Compound; Symmetry; Case; Method; Result
O3-NaCoO2; R-3m; (11-20) surface, 7.2 Å film; PET-OMat-S+D3(BJ) (machine-learned potential); surface energy 1.56 J/m2
triclinic Cd2SnSe2S2; #1; -; PET-OMAD-S (machine-learned potential); "shear modulus (Hill average) 15.17 GPa; Young's modulus (Hill average) 38.84 GPa; highest zone-centre vibration of the computed cell 323.5 cm⁻¹; energy of mixing from Cd2SnSe4 and Cd2SnS4 in the I-4 structure 0.880 meV/atom; Poisson's ratio (Hill average) 0.280; longitudinal speed of sound in a polycrystal 3.117 km/s"
tetragonal Sc5GeTe4; #87; (100)-oriented surface, t_film = 13.7 Å; HSE03; calculated band gap 0.00 eV
triclinic InSe3; #1; -; r²SCAN+D3(BJ)-ATM; calculated band gap 0.95 eV